Calculated properties

PBEsol predicts that the (101) surface of RbFe₂As₂ (I4/mmm, tetragonal) (7.2 Å thick) has a work function of 3.80 eV.